Calculated properties

[r2SCAN+D4] YGeCl5 (C2/m): net magnetic moment μ = 0.00 μ_B/atom
[DFT (r2SCAN)] Li₃GdSb₂ (No. 164): density = 5.39 g cm⁻³, E_hull (compound itself excluded from the hull) = -18 meV atom⁻¹, cohesion energy = 3.27 eV atom⁻¹